DFT results

## AgScSe2 (P-3m1)
r2SCAN meta-GGA results
crystallographic density Dx: 5.92 g/cm³
formation energy ΔEcp relative to the most competing phases: 0 meV/atom
E_coh per atom: 4.27 eV/atom
lab value: AgScSe2 (orthorhombic, AgErSe2 type, P212121): density 5.33 g/cm³ (X-ray density)

## AgGa2P5 (I-42m)
r2SCAN, on the structure from HSE06+D3 results
high-frequency dielectric constant calculated with r2SCAN: 12.45

## Bi3V3O11 (R-3)
r2SCAN meta-GGA results
site magnetic moment (max.): 0.61 μ_B
magnetisation μ0M: 0.11 T
energy advantage of parallel spin alignment over the best alternative arrangement: 15 meV per magnetic atom

## CdS (R3m), (10-11) surface
r2SCAN meta-GGA results
surface energy σ: 0.60 J m-2

## ordered ZnSb0.5As0.5 (#19), temperature: 600, bands: hse06, carriers: electrons, doping: 19
AMSET without the carriers' screening of phonons (r2SCAN's bands fitted to HSE06's, with spin-orbit coupling) results
S (AMSET, ne = 10¹⁹ cm⁻³, T = 600 K): -349 μV K⁻¹
peak n-type thermoelectric power factor S²σ at 600 K from AMSET: 54.2 μW/(cm K²)
AMSET power factor at 600 K and optimal electron doping along the most favourable axis: 66.7 μW/(cm K²)
thermoelectric power factor (PF) anisotropy ratio, best/worst axis, with electron doping optimised for the best axis (AMSET, T = 600 K): 1.7
maximum figure of merit zT under electron doping at 600 K using an assumed lattice thermal conductivity: 1.66

## Sc2WC2N (#194), (10-10) surface
r2SCAN meta-GGA results
surface energy σ: 1.87 J m-2

## GaSiAsSe (R3m)
r2SCAN+rVV10 results
crystallographic density Dx: 4.41 g/cm³
formation energy ΔEcp relative to the most competing phases: 33 meV/atom
E_coh per atom: 3.78 eV/atom

## ordered KIn0.5Ga0.5Sn2 (#4), (10-1) surface
r2SCAN+rVV10 results
ionization potential (IP): 3.22 eV